Calculated properties

At the r²SCAN+rVV10 level, orthorhombic NaB2N2 (Pmc21, orthorhombic) shows a cell volume per atom of 16 Å³/atom. At the r²SCAN+rVV10 level, rhombohedral ordered PbTe0.5Se0.5 (R-3m, rhombohedral) shows a formation energy per atom of -0.6 eV atom⁻¹. At the r²SCAN+rVV10 level, NaMo3S3 (P63/m) shows a cell volume per atom of 19 Å³/atom. According to r²SCAN+D4, Ga2SeS (Pnma) has a conduction-band density of states effective mass of 0.64 m_e, a smallest splitting between the lowest and next conduction bands near the conduction band minimum of 0.00 eV, a minimum directional electron effective mass of 0.28 m_e, a m*e along the heaviest axis of 0.91 m_e, an energy of the next band above the CBM at the same k-point, relative to the CBM of 0.16 eV and a hole DOS mass of 1.01 m_e. At the r²SCAN+rVV10 level, CaAcSnH (P4/nmm) shows a formation energy per atom of -0.8 eV atom⁻¹. According to r2SCAN meta-GGA, hexagonal Zr2SbN (P63/mmc, hexagonal) has a formation energy per atom of -1.2 eV atom⁻¹. At the r²SCAN+rVV10 level, orthorhombic KTe3 (Cmcm, orthorhombic) shows a calculated band gap of 0.0 eV. At the phonons alone in r²SCAN, at 300 K level, ScZrBe2C2 (P-6m2) shows a mean free path of conduction electrons at 300 K with the r2SCAN meta-GGA of 8.8 nm. At the HSE06 hybrid DFT level, defect chalcopyrite HgIn2Te4 (I-4, tetragonal) shows a calculated band gap of 1.3 eV. As measured, HgIn2Te4 (I-4) has a band gap of 0.86 eV (defect chalcopyrite (uncertain), 298 K). At the DFT (PBE) level, tetragonal NaMgPt2 (P4/mmm, tetragonal) shows a net magnetization of 0.0 μ_B/atom. According to r2SCAN meta-GGA, orthorhombic BaNiSn2 (Cmcm, orthorhombic) has an α_sol (flat surface) of 49 %, a −ε′/ε″ (633 nm) of 0.00, a power reflection coefficient at 633 nm of 42 %, a visible light transmittance of a film 10 nm thick of 36 %, a reflectance difference between polarizations at 633 nm of 6 points and an average interband ε2 from 800 to 2500 nm of 22.0. According to r²SCAN+rVV10, tetragonal NaLi2NbSe4 (I-42m, tetragonal) has a formation energy per atom of -1.2 eV atom⁻¹.